DFT results

According to DFT-PBEsol, IrPt2AgO6 (R3, #146) has a formation energy per atom of -0.34 eV per atom. According to WC, Cs2LuInI6 (I4/mmm, #139) has a theoretical E_gap of 2.44 eV. At the DFT (LDA) level, Co2AgCu (P4mm, #99) shows a near-Fermi-level density of states (DOS, window half-width ≈ 0.2 eV) of 0.720 states/eV per atom, a mean carrier speed at the Fermi energy of 3.710 10⁵ m/s, a spin polarisation near the Fermi level of -50.66 %, a maximum atom-resolved spin moment of 1.530 Bohr magnetons, an E_MAE (easy axis > 0) of -0.100 meV per atom and a uniaxial magnetocrystalline anisotropy constant Ku (positive for easy axis) of -1.361 MJ/m³. Experiment gives unstrained Co2B (I4/mcm) a saturation moment per atom of 0.507 μB (printed per 3d atom). According to DFT (LDA), Co2B (I4/mcm, #140) ((001) plane strained biaxially by +2.4%, remaining dimensions unchanged) has a net magnetic moment μ of 0.54 μ_B/atom. At the MACE-MPA-0 (machine-learned potential) level, PuAl2 (Fd-3m, #227) (remark: not the ground state; without LO-TO splitting) shows an ω_max(Γ) of 330 cm⁻¹. According to DFT-PBEsol, 2H-Si ((11-20) biaxial strain, ε = -3.6%) has a strain energy Es of 33.93 meV per atom and a direction-averaged in-plane stress σip (positive for tension) of -7.345 GPa. At the DFT-PBEsol level, FeIr3 (P6_3/mmc, #194) (remark: not the ground state) shows a near-Fermi-level density of states (DOS, window half-width ≈ 0.2 eV) of 1.233 states/eV per atom, a spin polarisation near the Fermi level of 43.75 % and a maximum atom-resolved spin moment of 2.349 Bohr magnetons. At the SevenNet-0 (machine-learned potential) level, Cd2ZnSe2Te (I-4m2, #119) shows a modulus of rigidity (Hill average) of 13.92 GPa, a Hill Young's modulus EH of 37.78 GPa, a C11 of 64.24 GPa, a C12 of 26.48 GPa, a C13 of 38.70 GPa and a C33 of 61.33 GPa.